With CCSD(T)//ωB97X-D3(BJ), we obtain for the gas-phase dissociative electron attachment e⁻ + GaMe2Cl → GaMe2 + Cl⁻ (remark: not checked against measurements) a thermochemical threshold E_th(0 K) of 1.21 eV.
With PBE0-D3(BJ)//ωB97X-D3(BJ), we obtain for the gas-phase dissociative electron attachment e⁻ + HCOOMe → O2CH⁻ + CH3 (parent molecule: methyl formate) (remark: not checked against measurements) a thermochemical threshold E_th(0 K) of 0.33 eV.
With CCSD(T)//ωB97X-D3(BJ), we obtain for the gas-phase dissociative ionization e⁻ + CF2Br2 → CFBr2⁺ + F + 2 e⁻ a thermochemical threshold E_th(0 K) of 12.84 eV.
With CCSD(T)//ωB97X-D3(BJ), we obtain for the gas-phase dissociative ionization e⁻ + SnH2(OMe)2 → SnH(OMe)2 + H⁺ + 2 e⁻ (remark: not checked against measurements) a thermochemical threshold E_th(0 K) of 16.73 eV.
With CCSD(T)//ωB97X-D3(BJ), we obtain for the loss of F⁻ from BiF3 on gas-phase electron attachment to leave neutral BiF2 (remark: not checked against measurements) a thermochemical threshold E_th(0 K) of 1.12 eV.
With ωB97M-V//ωB97X-D3(BJ), we obtain for the gas-phase dissociative electron attachment e⁻ + SnH2(OMe2) → SnH(OMe2)⁻ (as loosely held pieces) + H (remark: not checked against measurements) a thermochemical threshold E_th(0 K) of 1.95 eV.
With PBE0-D3(BJ)//ωB97X-D3(BJ), we obtain for the dissociative (e,2e) reaction of gas-phase CBr yielding C⁺ and atomic Br (remark: not checked against measurements) a thermochemical threshold E_th(0 K) of 15.08 eV.
With PBE0-D3(BJ)//ωB97X-D3(BJ), we obtain for the gas-phase dissociative electron attachment e⁻ + Ga(NMe2) → Ga + NMe2⁻ (remark: not checked against measurements) a thermochemical threshold E_th(0 K) of 2.61 eV.
Calculations on the Si2H3⁻ + H dissociation channel of electron attachment to an isolated Si2H4 molecule (parent molecule: disilene) with r²SCAN-D4//ωB97X-D3(BJ) (remark: not checked against measurements) yield a thermochemical threshold E_th(0 K) of 1.15 eV.
Calculations on the gas-phase dissociative ionization e⁻ + BCl3(OMe2) → BCl2(OMe2) + Cl⁺ + 2 e⁻ with B2GP-PLYP-D3(BJ)//ωB97X-D3(BJ) (remark: not checked against measurements) yield a thermochemical threshold E_th(0 K) of 17.75 eV.
With ωB97M-V//ωB97X-D3(BJ), we obtain for the gas-phase dissociative electron attachment e⁻ + InMe → In⁻ + CH3 (remark: not checked against measurements; an atom's spin-orbit lowering may be too small) a thermochemical threshold E_th(0 K) of 1.98 eV.
With CCSD(T)//ωB97X-D3(BJ), we obtain for the gas-phase ion-pair formation e⁻ + GaH2(NHtBu) → GaH2⁻ + NHtBu⁺ (rearranged) + e⁻ (remark: not checked against measurements) a thermochemical threshold E_th(0 K) of 7.68 eV.
With ωB97M-V//ωB97X-D3(BJ), we obtain for the gas-phase reaction e + BH(AsH3) → B(AsH3) + H⁺ + 2e (remark: not checked against measurements; a ground state's spin is unsure; a species has a lower, rearranged form; the neutral has a lower form) a thermochemical threshold E_th(0 K) of 16.97 eV.
Calculations on the gas-phase DEA channel InCl(OH)2 + e⁻ → InCl(OH) + OH⁻ with CCSD(T)//ωB97X-D3(BJ) (remark: not checked against measurements) yield a thermochemical threshold E_th(0 K) of 1.81 eV.
Calculations on the gas-phase dissociative ionization e⁻ + LaOF → LaF⁺ + O + 2 e⁻ with PBE0-D3(BJ)//ωB97X-D3(BJ) (remark: not checked against measurements) yield a thermochemical threshold E_th(0 K) of 12.73 eV.
Calculations on dissociative ionization of gas-phase TiF(OH)3 by electron impact to give Ti(OH)3⁺ + F + 2e⁻ with CCSD(T)//ωB97X-D3(BJ) (remark: not checked against measurements) yield a thermochemical threshold E_th(0 K) of 13.21 eV.
Calculations on the gas-phase dissociative electron attachment e⁻ + WCl5(OMe2) → WCl4(OMe2)⁻ + Cl with B2GP-PLYP-D3(BJ)//ωB97X-D3(BJ) (remark: not checked against measurements) yield a thermochemical threshold E_th(0 K) of 1.04 eV.
With ωB97M-V//ωB97X-D3(BJ), we obtain for the gas-phase dissociative electron attachment e⁻ + SnMe2(tBu) → SnMe2 + tBu⁻ (remark: not checked against measurements) a thermochemical threshold E_th(0 K) of 1.41 eV.
Calculations on the gas-phase ion-pair formation e⁻ + InCl(AsH3) → In(AsH3)⁺ + Cl⁻ + e⁻ with r²SCAN-D4//ωB97X-D3(BJ) (remark: not checked against measurements) yield a thermochemical threshold E_th(0 K) of 6.28 eV.
Calculations on the gas-phase dissociative ionization e⁻ + Se(SiMe3) → Se⁺ + SiMe3 + 2 e⁻ with PBE0-D3(BJ)//ωB97X-D3(BJ) (remark: not checked against measurements) yield a thermochemical threshold E_th(0 K) of 13.17 eV.
With r²SCAN-D4//ωB97X-D3(BJ), we obtain for the gas-phase dissociative electron attachment e⁻ + InCl2(NMe2) → InCl2 + NMe2⁻ (remark: not checked against measurements) a thermochemical threshold E_th(0 K) of 1.68 eV.
With PBE0-D3(BJ)//ωB97X-D3(BJ), we obtain for the gas-phase dissociative ionization e⁻ + Al(SiMe3)Cl → AlCl⁺ + SiMe3 + 2 e⁻ (remark: not checked against measurements) a thermochemical threshold E_th(0 K) of 10.34 eV.
With CCSD(T)//ωB97X-D3(BJ), we obtain for the gas-phase dissociative electron attachment e⁻ + SiHF2I → SiF2I⁻ + H (remark: not checked against measurements) a thermochemical threshold E_th(0 K) of 1.12 eV.
Calculations on the gas-phase dissociative electron attachment e⁻ + SnMe2Cl2 → SnMe2Cl + Cl⁻ with r²SCAN-D4//ωB97X-D3(BJ) (remark: not checked against measurements) yield a thermochemical threshold E_th(0 K) of 0.42 eV.